Computed values

## L21 ScPd2Al(110) surface, 8.9 Å thin film
vdW-DF-cx results
remark: doubtful: it includes the strain energy of another functional's geometry
surface energy σ: 1.7 J/m2

## YI3 (yttrium iodide), La incorporated on the Y sublattice in a sheet, 1/8 substitution
HSEsol results
ionization energy: 7.4 eV